Computed values

Co-doped (21-31) twin boundary in hcp Ru, substitutional (Ru replaced), solute loading 3.21 atoms per nm² by DFT (r2SCAN) → nearest-neighbour Co–Ru spacing (minimum) 2.29 Å, net Bader charge of the Co solute atom 0.15 e, expansion normal to the boundary relative to the clean boundary -0.08 Å